First-principles data

Task: estimate the HSE result for a Si dangling bond (backed by three Si, a centre of the Pb family) near the interface of SiO2 on Si(001) under 1.5% biaxial tension (0.9 Å into the Si from interface 1) (remark: one site in one model; this method failed its lab check).
Answer: vertical level above valence band of Si (charge 0 to -1) 1.21 eV, relaxation energy after the vertical transition (charge 0 to -1) 0.41 eV, vertical level above valence band of Si (charge -1 to 0) 0.32 eV, relaxation energy after the vertical transition (charge -1 to 0) 0.47 eV and mass-weighted displacement ΔQ between the charge states (0/-1) 3.0 amu^½ Å